DFT results

vdW-DF-cx run on CrB-type HfAl in Cmcm, No. 63 finished: DOS within ~0.2 eV of EF = 0.587 states/eV per atom, average vF = 4.610 10⁵ m/s